{"formula": "hydroxyl-covered (0001) face of alpha-Al2O3 with 15.3 bridged OH groups/nm²", "case": "band of the bend of CH bonded to two C (mixed with the skeletal bend at C bonded to two C and Si; the 8th highest in wavenumber of 9 such; one mode per cell) at the reacting site after the step O-H* + SiPh(OMe)3 → O-SiPh(OMe)2* + MeOH, cell area 1.4 nm²", "xc": "rev-vdW-DF2", "remark": "such values missed their lab check in r2SCAN+rVV10; the product may have lower forms", "wave number (harmonic) [cm-1]": 734}
{"formula": "TiN", "sg": "Fm-3m", "case": "Ir migration by the vacancy mechanism, on N's site, paired with a vacancy of N", "xc": "r2SCAN", "remark": "this method missed its lab check", "activation energy of diffusion at a fixed vacancy concentration [eV]": 3.18}
{"formula": "HF/H3O⁺ cleavage of the Si-O bond in Si(CH2CH2CF3)(OH)2-OSiH3, a cluster model of a low-k film or silane monolayer, in aqueous solution", "case": "reactants plus 3 explicit H2O, preformed etchant complex conc. 1 M, associative mechanism", "xc": "ωB97M-V/SMD//B3LYP-D4", "remark": "this method missed its lab check", "electronic energy of the third intermediate (an adduct) with respect to the isolated reactants [kJ mol⁻¹]": -41.0, "relative electronic energy of TS4 (Si–O bond breaking, separated reactants set to zero) [kJ mol⁻¹]": -40.5, "E_el(product complex) − E_el(separated reactants) [kJ mol⁻¹]": -58.0}
{"formula": "reaction Ge(OH)2F-GeH3 + OH⁻ (Ge-Ge cleavage, aqueous, Ge cluster model)", "case": "explicit solvation by 3 further H2O, 1 mol dm⁻³ etchant, by an associative mechanism", "xc": "PBE0-D3(BJ)/SMD//B3LYP-D4", "remark": "this method missed its lab check", "ΔG of the reactant complex vs. separated reactants (25 °C) [kJ mol⁻¹]": -4.0, "G(TS1) − ΣG(isolated reactants) at 25 °C (Ge–O bond formation and 2 H transfers) [kJ mol⁻¹]": 19.9, "relative free energy ΔG of the adduct IM1 at 25 °C (separated reactants taken as zero) [kJ mol⁻¹]": -11.6, "ΔG‡ of TS2 (Ge–Ge scission, 25 °C) measured from the separated reactants [kJ mol⁻¹]": 72.8, "Gibbs free energy change at 25 °C from the separated reactants to the second intermediate, with the bond broken and a new group bonded to the central atom [kJ mol⁻¹]": 64.5, "ΔG(TS3, Ge–O formation) vs. separated reactants at 25 °C [kJ mol⁻¹]": 71.3}
{"formula": "hydroxylated (-111) surface of monoclinic HfO2 with 2.3 terminal and 2.3 bridging OH groups per nm²", "case": "F atom (bonded to Ta, and to Hf of the surface; F-Ta 2.19 Å, F-surface Hf 2.10 Å) of intact adsorbed TaF5, coverage 0.76 × 10¹⁴ cm⁻²", "xc": "PBEsol ΔSCF on r2SCAN+rVV10 geometries", "remark": "its lab check passed, but had no case like this; partly dissociated, with a bond stretched by over 18%; a bond of the surface opens", "F 1s core-level binding energy (CLBE, from the surface's pre-adsorption vacuum level, aligned to one measured peak) [eV]": 690.03}
{"formula": "polar o-phase ZrO2 (Pca2_1) doped with Sc on 6.25% of cation sites, with 1.56% of the O sites vacant for charge compensation and a further 3.12% vacant uncompensated", "case": "zero stress, single Zr30Sc2O61 SQS cell, homogeneous polarization switching with polar and spacer layers interchanged", "xc": "r2SCAN+rVV10", "remark": "not checked against measurements; a structure wasn't relaxed in its final electronic state", "ΔE between final and initial polarization states, E_final − E_initial, with dopants kept on their original sites [meV per formula unit]": 18.7}
{"formula": "diamond cubic Si", "sg": "Fd-3m", "case": "Sb on Si's site next to Se on Si's site, charge 0, spin 1/2, about C3v symmetry, nucleus: Si with 3 Si at 2.33 to 2.34 Å and 1 Se at 2.42 Å, with the most spin, mean of 3 alike", "xc": "PBEsol on HSE06 geometries", "remark": "probably depends on the cell's size", "∫(ρ↑ − ρ↓) dV over the atom's Voronoi cell [electrons]": 0.078}
{"formula": "formation of RhH(Me-amd)(SH)(CO) from Rh(Me-amd)(CO) and H2S by gas-phase oxidative addition", "case": "Me-amd: N,N'-dimethylacetamidinate", "xc": "ωB97M-V//ωB97X-D3(BJ)", "remark": "this method missed its lab check on transition metals' reaction enthalpies", "enthalpy change of the reaction at 298 K [kJ mol⁻¹]": -117.0, "Gibbs free energy of reaction at 100 °C and 1 bar [kJ mol⁻¹]": -58.7, "Gibbs free energy of reaction at 200 °C and 1 bar [kJ mol⁻¹]": -42.7, "Gibbs free energy of reaction at 300 °C and 1 bar [kJ mol⁻¹]": -26.9, "Gibbs free energy of reaction at 400 °C and 1 bar [kJ mol⁻¹]": -11.3}